Hf_In near the a-HfO₂/a-In₂O₃ interface, at a depth of 3.0 Å in amorphous In₂O₃ from interface 1
functional: HSE
remark: one site in one model; a metastable level; the glass itself may hold the carrier; this method missed its lab check
trap energy ET − EV for the +2/+1 transition, with respect to the a-In₂O₃ valence band: 0.51 eV